Computed values

When hexagonal graphite (carbon) (+0.5% biaxial strain in the (0001) plane) is calculated with r²SCAN+rVV10, the strain-induced change in total energy is 1.632 meV atom⁻¹ and the direction-averaged in-plane stress σ_ip (positive for tension) is 6.311 GPa.

When face-centered tetragonal indium (+2.4% uniaxial strain along [100]) is calculated with PBEsol (remark: doubtful: the k-mesh, or the interpolation on it, may be too coarse), the strain-induced change in total energy is -0.343 meV atom⁻¹ and the uniaxial stress (+ tensile, − compressive) is 0.259 GPa.

When ZB gallium arsenide (+4.5% biaxial strain in the (001) plane) is calculated with Tersoff (force field), the strain-induced change in total energy is 34.14 meV atom⁻¹ and the direction-averaged in-plane stress σ_ip (positive for tension) is 5.024 GPa.

When cubic boron arsenide (F-43m, No. 216) (+2.4% biaxial strain in the (110) plane, other dimensions held) is calculated with LDA, the strain-induced change in total energy is 17.29 meV atom⁻¹ and the direction-averaged in-plane stress σ_ip (positive for tension) is 8.289 GPa.

We ran PBE on tetragonal platinum(II) sulfide (P4_2/mmc, No. 131) (-1.5% biaxial strain in the (001) plane) and found that its strain-induced change in total energy is 4.308 meV atom⁻¹ and its direction-averaged in-plane stress σ_ip (positive for tension) is -2.321 GPa.

When hexagonal ordered Si0.5Ge0.5 (P-6m2, No. 187) (+3.6% biaxial strain in the (0001) plane, other dimensions held) is calculated with MACE-MPA-0 (machine-learned potential), the strain-induced change in total energy is 31.27 meV atom⁻¹ and the direction-averaged in-plane stress σ_ip (positive for tension) is 5.746 GPa.

We ran rSCAN on GaAl2N3 (P3m1) (-3% biaxial strain in the (0001) plane) and found that its strain-induced change in total energy is 32.56 meV atom⁻¹ and its direction-averaged in-plane stress σ_ip (positive for tension) is -16.90 GPa.

When hexagonal zinc telluride (P6_3mc, No. 186) (-1.2% biaxial strain in the (0001) plane) is calculated with AM05, the strain-induced change in total energy is 2.730 meV atom⁻¹.

We ran rigid-ion Morse (force field) on Mg2ZnO3 (I4/mmm) (+2.25% biaxial strain in the (001) plane, other dimensions held) and found that its strain-induced change in total energy is 11.02 meV atom⁻¹ and its direction-averaged in-plane stress σ_ip (positive for tension) is 7.786 GPa.

We ran PBEsol on KLiTe (P4/nmm) (-1% uniaxial strain along [001]) and found that its strain-induced change in total energy is 0.304 meV atom⁻¹ and its uniaxial stress (+ tensile, − compressive) is -0.241 GPa.

When CaF2 (Fm-3m) (+2% biaxial strain in the (111) plane) is calculated with PET-OMat-S (machine-learned potential), the strain-induced change in total energy is 4.061 meV atom⁻¹ and the direction-averaged in-plane stress σ_ip (positive for tension) is 2.256 GPa.

When trigonal MgZnSSe (P3m1, No. 156) (-0.5% biaxial strain in the (0001) plane) is calculated with WC, the strain-induced change in total energy is 0.336 meV atom⁻¹ and the direction-averaged in-plane stress σ_ip (positive for tension) is -0.485 GPa.

We ran vdW-DF-cx on delafossite silver indium oxide (+3% biaxial strain in the (0001) plane) and found that its strain-induced change in total energy is 14.54 meV atom⁻¹ and its direction-averaged in-plane stress σ_ip (positive for tension) is 4.918 GPa.

When rhombohedral aluminum hydride (R-3c, No. 167) (+2% biaxial strain in the (10-10) plane, other dimensions held) is calculated with LDA, the strain-induced change in total energy is 1.606 meV atom⁻¹ and the direction-averaged in-plane stress σ_ip (positive for tension) is 2.544 GPa.

We ran PET-OMat-S (machine-learned potential) on hexagonal sodium antimonide (+2% biaxial strain in the (0001) plane) and found that its strain-induced change in total energy is 3.627 meV atom⁻¹ and its direction-averaged in-plane stress σ_ip (positive for tension) is 0.920 GPa.

We ran PET-OMat-S (machine-learned potential) on GaAlP2 (P3m1) (-2% uniaxial strain along [0001]) and found that its strain-induced change in total energy is 4.335 meV atom⁻¹ and its uniaxial stress (+ tensile, − compressive) is -3.280 GPa.

We ran revPBE on cubic silver (Fm-3m, No. 225) (+1.5% biaxial strain in the (001) plane) (remark: doubtful: the k-mesh, or the interpolation on it, may be too coarse) and found that its strain-induced change in total energy is 0.685 meV atom⁻¹ and its direction-averaged in-plane stress σ_ip (positive for tension) is 0.497 GPa.

We ran bond-order (force field) on zinc-blende CdTe (F-43m) (+1.5% biaxial strain in the (001) plane, other dimensions held) and found that its strain-induced change in total energy is 3.784 meV atom⁻¹ and its direction-averaged in-plane stress σ_ip (positive for tension) is 1.151 GPa.

When Mg2Si (Fm-3m) (-2.4% uniaxial strain along [111]) is calculated with rSCAN, the strain-induced change in total energy is 4.710 meV atom⁻¹ and the uniaxial stress (+ tensile, − compressive) is -3.030 GPa.

We ran Stillinger-Weber (force field) on wurtzite zinc sulfide (-3% biaxial strain in the (11-20) plane, other dimensions held) and found that its strain-induced change in total energy is 27.62 meV atom⁻¹ and its direction-averaged in-plane stress σ_ip (positive for tension) is -9.185 GPa.

We ran GFN1-xTB (tight binding) on CuAu-ordered Ga0.5Al0.5As (P-4m2, No. 115) (-2.4% uniaxial strain along [001]) and found that its strain-induced change in total energy is 2.032 meV atom⁻¹ and its uniaxial stress (+ tensile, − compressive) is -1.139 GPa.

When D022 titanium trialuminide (+2% uniaxial strain along [110], other dimensions held) is calculated with EAM (force field) (remark: doubtful: it relaxed to a cell whose proportions differ from the given one's by over 8%), the strain-induced change in total energy is 3.852 meV atom⁻¹ and the uniaxial stress (+ tensile, − compressive) is 3.505 GPa.

We ran RPBE on ScGaN2 (P3m1) (-3% biaxial strain in the (0001) plane) and found that its strain-induced change in total energy is 19.16 meV atom⁻¹ and its direction-averaged in-plane stress σ_ip (positive for tension) is -7.847 GPa.

When wurtzite aluminum nitride (P6_3mc, No. 186) (+1.2% biaxial strain in the (0001) plane) is calculated with PBEsol, the strain-induced change in total energy is 3.774 meV atom⁻¹ and the direction-averaged in-plane stress σ_ip (positive for tension) is 5.130 GPa.